Calculated properties

According to r2SCAN meta-GGA, Pd2Sr3As2 (space group Immm, orthorhombic) has a volume of 26 Å³/atom.